CH₃CH₂CH₂CH₃ adsorbed on the Ni(111) surface; r2SCAN+rVV10//rev-vdW-DF2 (remark: the same calculation in rev-vdW-DF2 missed its lab check on binding energies); ΔG_ads (harmonic approximation, 200 °C, 10 Pa) 0.53 eV; ΔG_ads (harmonic approximation, 300 °C, 10 Pa) 0.75 eV; ΔG_ads (harmonic approximation, 400 °C, 10 Pa) 0.98 eV
polar orthorhombic (Pca21) HfO2 with Ca on 3.12% of the cation sites and compensating vacancies on 1.56% of the O sites, (111) film at 0% biaxial strain, one quasi-random Hf31CaO63 cell, uniform polarization reversal with the polar and spacer layers swapping roles; HSE06 on r2SCAN+rVV10 geometries (remark: another path to the same state is lower); calculated E_g (at the transition state) 5.4 eV
CF₃C(O)CC(CF₃)O* dissociation into CC(CF₃)O* and CF₃CO* on Ir(111); rev-vdW-DF2 (remark: not checked against measurements); reaction energy with each species adsorbed separately -0.19 eV
Sr-doped wurtzite Zn₀.₆₇Mg₀.₃₃O with Sr on 4.17% of cation sites, stress-free, one quasi-random Zn30Mg16Sr2O48 cell; r2SCAN+rVV10 (remark: not checked against measurements); electromechanical coupling factor kt² 14.6 %
In3AlAs4 (space group P-43m), Cu on Al's site, an ordered alloy, with the pure elements as reservoirs; rev-vdW-DF2 with HSE06 band edges (remark: not checked against measurements); defect formation energy E^f for a mid-gap Fermi level 2.11 eV; most stable charge state with the Fermi level at midgap -1 e
aqueous [In(NH2OH)3(H2O)3]³⁺, octahedral, singlet, ligand bound by 3 O on N, protonated at amine N ×3; ligand, in any protonation state: hydroxylamine; ωB97M-V/SMD//B3LYP-D4 with no outer waters; HOMO eigenvalue -11.140 eV; lowest unoccupied molecular orbital (LUMO) energy (state may be diffuse) 0.013 eV; ΔG_solv (implicit solvent) -1767.9 kJ/mol; dipole moment μ about the centre of mass 10.00 D
hydrogenated amorphous silicon carbonitride (SiCN:H) with 39% H (modelled as Si36N22C28H54), one CO molecule, at one cell's lowest site, centred 2.96 Å from the nearest atom of the undisturbed glass, closest contact C to H 2.66 Å, at rest; r2SCAN+rVV10 (remark: the glass is a bond-switching model; for the intact gas, which may also react with the glass); net molecular charge (Bader) -0.02 e; bond length of the molecule 1.138 Å; largest single-atom displacement of the glass network 0.25 Å; energy cost of deforming the glass 0.01 eV
amorphous In-Ga-Zn-O (In:Ga:Zn = 2:1:1), O atom (neighbours Ga at 1.98 Å (which has 3 O), In at 2.17 Å (5 O), Zn at 2.17 Å (3 O), In at 2.21 Å (6 O); 2.8 Å from the defect) at an O vacancy holding one H (charge 0; as H on metal; the missing O was bonded to 3 In and 1 Zn; nearest metals Ga at 1.7 Å, In at 1.8 Å, In at 2.3 Å, Zn at 2.9 Å and In at 3.6 Å); LAK on r2SCAN geometries (remark: not checked against measurements; a learned potential made the glass; this form is never the stable one in HSE06); oxygen-17 isotropic hyperfine coupling (HFC) -79.0 MHz; smallest-magnitude ¹⁷O A-tensor principal component -68.0 MHz; principal value of A(¹⁷O) with the second-largest magnitude -68.0 MHz; largest-magnitude principal value of the ¹⁷O hyperfine tensor -102 MHz
bare W(110), C atom (in C6H15O3Si; bonded to 2 H, O and C; C-O 1.44 Å, C-C 1.51 Å; one of 2 alike) of reacted Si(OEt)4 (split into C6H15O3Si (on W) and C2H5O (on W)), coverage 0.88 per nm²; r2SCAN+rVV10 (remark: other products may be lower); bond distance R(C–H) 1.10 Å; z − z(top heavy atom of the adsorbate-free surface) 3.1 Å
a free-standing (101) film of 5 cation layers cut from tetragonal (P42/nmc) HfO2, indexed on a 3.6 × 3.6 × 5.2 Å cell, with 1 HF taken up on each face per 45 Å² cell; r2SCAN+rVV10 (remark: the same calculation in HSE06 missed its lab check; sensitive to the arrangement of H; the k-mesh can miss a band edge); IE from the bulk valence band edge (two-face mean) 7.87 eV
elementary step SiH₂F₂* + * → SiHF₂* + H* on TaSi₂(10-12) with Si termination; rev-vdW-DF2 (remark: not checked against measurements); reaction energy with each species adsorbed separately -0.22 eV
aqueous conversion of [Hf(HO2)(O2)(OH)3(H2O)]²⁻ (distorted pentagonal bipyramidal, singlet, ligand bound by 3 O, protonated at O) to [Hf(HO2)(O2)(OH)3]²⁻ (trigonal prismatic, singlet, ligand bound by 3 O, protonated at O), balanced by liquid water; ligand, in any protonation state: peroxide; r2SCAN-D4/SMD//B3LYP-D4 with no outer waters (remark: not checked against measurements); standard Gibbs energy difference (products − reactants) at 25 °C -2.0 kJ/mol